{"formula": "monoclinic SnAg4Cu", "sg": "C2/m", "xc": "r2SCAN", "remark": "without LO-TO splitting", "maximum zone-center phonon frequency (no LO-TO splitting) [cm-1]": 169}
{"formula": "orthorhombic GeSn3Te3Se", "sg": "Amm2", "xc": "MS-PBEl", "enthalpy of formation [eV per atom]": -0.21}